First-principles data

H4 Se1 Sr4 Te1 (P2/m) by PET-OMat-S (machine-learned potential) → enthalpy of mixing ΔH$_{mix}$ from the I4/mmm end members Sr$_2$TeH$_2$ and Sr$_2$SeH$_2$ 10.47 meV/atom